DFT results

r²SCAN predicts that hexagonal TaRu2 (P6_422) (2 GPa) has a change in volume of -0.732 %.